Simulation summary

- Y9Mg4Ir [P63/mmc]: DFT-r2SCAN 4d-projected electron count per Y site in the occupied bands 2.1, band center ε_4d − EF of occupied Y states -1.17 eV, 5d-projected electron count per Ir site in the occupied bands 8.1, band center ε_5d − EF of occupied Ir states -3.02 eV
- FeCo5 [P4/mmm]: DFT-r2SCAN Fe 3d PDOS at EF (states/eV/Fe atom) 0.45, Co 3d PDOS at EF (states/eV/Co atom) 0.54
- La3AgIn2 [P-3m1]: DFT-r2SCAN density of states at the Fermi level 0.87 per eV per atom
- Ba2PdBi2 [C2/m]: r²SCAN+rVV10 plasma frequency 1.92 eV, √⟨v_F²⟩ 3.07 ×10⁵ m/s, ρλ 48.7 ×10⁻¹⁶ Ω m², minimum plasma frequency 1.54 eV, largest principal value of ωp 2.27 eV, ρ0λ along the best axis 38.8 ×10⁻¹⁶ Ω m²
- RaSc2F8 [C2/m]: DFT-r2SCAN electron effective mass at 10° from the c axis 2.6 m_e, conduction-band effective mass 10° off the bc-plane normal 12 m_e
- Ba2CaNpO6 [P21/c]: DFT-r2SCAN magnetization 0.072 T
- TiSnF6 [Fm-3m]: DFT-r2SCAN energy offset between the first and second valence bands 2.69 eV
- C10H7ClN4 [P-1]: DFT-HSE06 computed E_gap 3.98 eV
- Mg3AsN [P4/mbm]: DFT-r2SCAN E_f -0.89 eV/atom
- Tl4UO2(CO3)3 [C2/c]: DFT-r2SCAN hole effective mass along the b axis 1.2 m_e, effective mass of holes in a direction inclined at 8° to [10−1] 1.8 m_e, effective mass of holes in a direction inclined at 18° to [101] 3.5 m_e
- SrTm2O4 [Pnma]: DFT-r2SCAN (remark: 4f levels left out) pressure coefficient of the band gap dE_g/dP -2.8 meV/GPa, computed band gap volume deformation potential 0.37 eV, computed derivative of the smallest direct gap with respect to ln V 0.37 eV, bulk modulus (K) 133 GPa
- Ba5TaN5 [Pbcm]: DFT-r2SCAN c-axis hole mass mh,c 2.1 m_e, hole effective mass along a 4.2 m_e, hole effective mass along the b axis 18 m_e
- Ti2NiIrCu2Al2 [P-4m2]: DFT-r2SCAN bare conduction-electron plasma energy Ep 3.21 eV, minimum unscreened ħω_p over polarizations 3.08 eV, position of the lowest plasmon resonance 16.79 eV, absorptance averaged over the solar spectrum in the opaque limit 48 %, visible light transmission (VLT) through a 10 nm film 26 %, hyperbolic spectral bandwidth Δ(ħω) 0.00 eV
- Pr12Re5C15 [P-62m]: DFT-r2SCAN shear modulus G 62.2 GPa, Young's modulus E 159 GPa, Poisson ratio 0.27, ρ_calc 8.09 g/cm3, bulk modulus (K) 117 GPa, universal anisotropy factor AU 0.65
- Ba4Bi5As2 [P2/m]: r²SCAN+rVV10 hyperbolic spectral bandwidth Δ(ħω) 0.27 eV, mean imaginary dielectric constant ε₂ due to interband transitions at wavelengths of 800 to 2500 nm 25
- Y4SiSbSe2 [P2/m]: r²SCAN+rVV10 minimum yttrium–silicon bond distance d_min 2.86 Å, minimum yttrium–selenium bond distance d_min 2.92 Å, minimum yttrium–antimony bond distance d_min 2.98 Å
- NaI3O8 [P-4]: DFT-r2SCAN ⟨q_Bader⟩(Na) 0.91 e, ⟨q_Bader⟩(I) 2.72 e, ⟨q_Bader⟩(O) -1.13 e
- La4ZrZn5 [P4/mmm]: DFT-r2SCAN 5d-projected electron count per La site in the occupied bands 2.7, band center ε_5d − EF of occupied La states -1.61 eV, 4f-projected electron count per La site in the occupied bands 0.2, band center ε_4f − EF of occupied La states -1.00 eV, 4d-projected electron count per Zr site in the occupied bands 3.4, band center ε_4d − EF of occupied Zr states -1.55 eV
- RhGe2Te2Se2 [C2/m]: r²SCAN+rVV10 stiffness coefficient c44 20.2 GPa, stiffness coefficient c55 21.9 GPa, stiffness coefficient c66 27.2 GPa, stiffness coefficient c15 2.1 GPa, stiffness coefficient c25 -9.1 GPa, stiffness coefficient c35 -5.7 GPa
- Ti3AgZn4 [Pmmm]: DFT-r2SCAN (remark: metallic, and in good metals electrons carry most of the heat) B/G 3.04, longitudinal wave velocity 4.82 km/s, transverse sound velocity 2.30 km/s, average sound velocity 2.59 km/s, T_Debye 309 K, κL,min 0.84 W/m·K
- Hf2WMn3 [R-3m]: DFT-r2SCAN mean imaginary dielectric constant ε₂ due to interband transitions at wavelengths of 800 to 2500 nm 34
- HfTa2N4 [Cmcm]: DFT-HSE06 computed E_gap 0.00 eV
- palladium triphosphide (PdP3) [Im-3]: DFT-r2SCAN L* (CIELAB colour) 79, CIELAB a* -4, b* value 4, chroma C* 6
- Mn2SiO3(OH)2·H2O [Pca21]: DFT-HSE06 computed lowest direct bandgap 4.06 eV
- ScTeSe4 [C2/m]: r²SCAN+rVV10 plasma frequency 2.52 eV, √⟨v_F²⟩ 3.83 ×10⁵ m/s, ρλ 31.7 ×10⁻¹⁶ Ω m², minimum plasma frequency 2.01 eV, largest principal value of ωp 3.08 eV, ρ0λ along the best axis 22.0 ×10⁻¹⁶ Ω m²
- Li2LaNpO2Te2 [P4mm]: DFT-HSE06 computed lowest direct bandgap 2.43 eV
- SrPTe3 [P21/c]: r²SCAN + spin-orbit coupling valence-band spin-splitting energy 0.00 meV, valence-band spin-splitting constant 0.00 eV Å, spin splitting of the conduction band 0.00 meV, conduction-band spin-splitting coefficient α 0.00 eV Å
- BaCa2Al9 [R-3m]: DFT-r2SCAN ⟨q_Bader⟩(Ba) 1.02 e, ⟨q_Bader⟩(Ca) 1.28 e, ⟨q_Bader⟩(Al) -0.40 e
- Fe3Ni2Ir [Cmmm]: DFT-r2SCAN highest spin moment in any atom-centred sphere 3.00 μB
- Rb2V4O9 [P42/m]: r²SCAN+U ρ_calc 3.61 g/cm3
- Ti3Ta2MoB4 [Amm2]: DFT-r2SCAN K0 237 GPa
- Rb2KAmCl6 [R-3m]: r²SCAN+rVV10 magnetic moment per atom 0.60 Bohr magnetons per atom